compound; symmetry; functional; calculated band gap [eV]
Bi8F6Ti; P21/m, no. 11; HSE06 hybrid DFT; 1.2
AgAuSiTe4Zn; I-4, no. 82; HSE06+D3; 1.4